crystal & symmetry & case & method & remark & result \\
\hline
Cu2MgSiS4 & Pmn2_1, orthorhombic & - & HSE06 with spin-orbit coupling where it matters, at 300 K & - & density-of-states mass of the holes in HSE06 1.32 mₑ \\
ZnVO(PO4) & C2/c, monoclinic & - & r2SCAN+U & - & largest atomic moment 1.51 μB; magnetisation 0.00 T; lead of parallel spins over the best other order -1 meV per magnetic atom \\
Sn2Sb2Se4S & P-3m1, trigonal & - & HSE06+D3 & - & formation energy -0.34 eV/atom \\
Ba2Ta2O7 & Imma, orthorhombic & - & r²SCAN & - & shear modulus 88 GPa; Young's modulus 222 GPa \\
Ga16MoTe7Se32 & I4/m, tetragonal & - & HSEsol & - & volume 25.6 Å³/atom \\
MnPdTe4 & C2/m, monoclinic & (100) surface plane & RPBE & on (100), next to Te & barrier to splitting gaseous O2 in RPBE 0.74 eV; transition-state energy for splitting O2 in RPBE 0.74 eV; energy of O2's fragments side by side in RPBE -0.30 eV \\
Cd5OS4 & I-4, tetragonal & (100) surface plane & r2SCAN+rVV10 & - & surface energy 0.79 J/m2 \\
SiSe & Pnma, orthorhombic & - & HSE06+D3 & - & net magnetic moment 0.00 μB/atom \\
Bi4GeTe7 & P-3m1, trigonal & (0001) surface plane & r2SCAN+rVV10 & - & semilocal ionisation energy 5.11 eV; semilocal electron affinity 4.31 eV \\
Li4YAs2 & R-3m, rhombohedral & - & r²SCAN & - & net magnetic moment 0.00 μB/atom \\
InSb15Br48 & Cm, monoclinic & (001) surface plane & r2SCAN+rVV10 & - & surface energy 0.13 J/m2 \\
KLaTiO4 & P4/nmm & gap: HSE06 & the Bethe-Salpeter equation (on r2SCAN's bands) & - & binding energy of the lowest singlet exciton by the Bethe-Salpeter equation 0.549 eV; height of the first bright exciton above the lowest singlet 96 meV; separation of the lowest singlet from the first that isn't dark 96 meV; total oscillator strength of the first bright exciton 0.91 per nm³; best-polarised oscillator strength of the first bright exciton 1.4 per nm³; height of the lowest singlet exciton above the lowest triplet 7.6 meV \\
Au3Al(NO2)4(NO3)16 & P-1 & (01-1) surface & r2SCAN+rVV10 & - & surface energy 0.22 J/m2 \\
AuSn3Se2 & P-3m1, trigonal & - & r2SCAN+rVV10 & - & net magnetic moment 0.00 μB/atom \\
Ba3Sn4Bi & I4/mcm, tetragonal & - & r2SCAN+rVV10 & with most of the surface rearranged & elongation of the equilibrium shape 1; flatness of the equilibrium shape 1.05; share of the equilibrium shape on its main form of face 42 %; formation energy of a 5 nm particle -0.638 eV per atom; share of the equilibrium shape on {001} 17.1 % \\
W2N3 & Cm, monoclinic & - & r2SCAN+rVV10 & - & shear modulus 201 GPa; Young's modulus 490 GPa \\